{"compound": "rock-salt lithium iodide", "method": "PBEsol", "bulk elastic modulus [GPa]": 23, "expt.": "bulk modulus = 16.8 GPa (piston volume)"}